First-principles data

crystal & symmetry & system & theory & result \\
\hline
AuNCO & Cmcm & at 8 GPa & HSE06+D3 & m$_{e}$* 0.21 m_0 \\
Ag$_{2}$AlTi & P4/mmm & - & v2-sregTM & net magnetization 0.3 μB/atom \\
S$_{2}$Se$_{6}$Sn$_{3}$Ta & P3m1 & - & rev-vdW-DF2 & E$_{form}$ -0.5 eV per atom \\
C10H14N4NiO10 & P-1 & - & r2SCAN+rVV10 & net magnetization 0.1 μB/atom \\